MACE-MPA-0 (machine-learned potential) predicts that a neutral missing oxygen atom (site 4 of 5) in In₂GeSiO₇ [#8] (33-atom cell, from the pure elements) has a formation enthalpy of 5.17 eV.
PBE gives a neutral missing tungsten atom (site 2 of 2) in TaW₂MoSe₈ [#25] (24-atom cell, from the pure elements) (remark: doubtful: it includes the strain energy of another functional's geometry) a formation enthalpy of 4.57 eV.
r2SCAN+D3(BJ) predicts that a neutral missing magnesium atom (6-fold site) in magnesium antimonide [#12] (under -2% of biaxial strain in the (10-10) plane, 30-atom cell, Mg-rich) (remark: doubtful: it includes the strain energy of another functional's geometry) has a formation enthalpy of 2.13 eV.
r²SCAN gives a neutral missing hafnium atom in Cu₂HfP₂ [#164] (30-atom cell, from the pure elements) a formation enthalpy of 4.43 eV.